Computed values

| formula | symmetry | case | functional | result |
|---|---|---|---|---|
| Ti4S2Se3Te3 | #156 | - | rVV10 | average DOS within approximately ±0.4 eV of the Fermi level 0.721 states/eV per atom |
| Fe3Co2Ni | P4/mmm | neutral Co-on-Ni antisite, 24-atom cell | PBEsol | average DOS within approximately ±0.4 eV of the Fermi level 1.012 states/eV per atom; degree of spin polarisation around EF -69.05 %; total spin moment per cell 50.09 Bohr magnetons; maximum local spin moment 2.704 Bohr magnetons |